DFT results

Q: What does r²SCAN give for rhombohedral Ca₃Pd₂ (space group No. 148)?
A: The Pd 4d orbital occupancy per atom is 9.7 and the occupied Pd 4d band centre relative to EF is -2.85 eV.

Task: estimate the r²SCAN result for monoclinic Pd₂InAl (space group No. 4).
Answer: plasma energy ħω_p 4.73 eV, rms electron group velocity at EF 6.89 ×10⁵ m/s, figure of merit ρ0λ 16.0 ×10⁻¹⁶ Ω m², smallest intraband plasma frequency 4.63 eV, max. plasma freq. 4.78 eV and ρ0λ along the best axis 15.7 ×10⁻¹⁶ Ω m²